DFT results

r²SCAN+rVV10 gives H2 adsorbed on wurtzite CoO(0001) with 5.7 bridging OH per nm² (a model of cobalt's native oxide), carrying the product of Ru(dmbd)(CO)3 → Ru(dmbd)(CO)2* + CO (surface cell area 1.40 nm²) a closest H···Co contact, H of the molecule to Co of the surface of 2.98 Å and a net QTAIM (Bader) charge of the adsorbed species of -0.01 e.
r²SCAN+rVV10 gives H2 adsorbed on a full inhibitor layer of ethanol (bound by EtOH → C2H5O* + ½ H2; 5.4 per nm²) on bare Co(0001) surface (surface cell area 1.47 nm²) (remark: a bond of the adsorbed molecule is much longer than in the gas) a closest H···Co contact, H of the molecule to Co of the surface of 1.59 Å, an adsorption-induced strain of the molecule's most stretched H–H bond of 21 % and a net QTAIM (Bader) charge of the adsorbed species of -0.12 e.